First-principles data

At the DFT-r2SCAN level, neutral Pt on the Ti site (6-fold site) in Ti₆PtGe₂ (P6̄2m) (27-atom cell, chemical potentials of the pure elements) shows an energy of formation of -0.3 eV. According to sX-LDA, Cu replacing Ag in AgAs₂ (P2₁/c) (sublattice concentration 1/8) has a calculated maximum bandgap in the neighbourhood of the Fermi energy of 0.745 eV and a calculated highest occupied to lowest unoccupied eigenvalue gap of 0.745 eV. According to DFT (LDA), the (001) surface plane of Al₁₂Si (Im3̄) (film 3.8 angstroms in thickness) (remark: doubtful: it includes the strain energy of another functional's geometry) has a specific surface energy of 1.1 J/m². At the DFT-r2SCAN level, Co replacing Rh in ScMnRh₂ (Fm3̄m) (sublattice concentration 1/16) shows a unit-cell parameter a of 6.232 Å, an average nearest-neighbor distance at the 8-coordinate dopant site of 2.665 Å and a volumetric strain based on volume per atom of -0.606 %.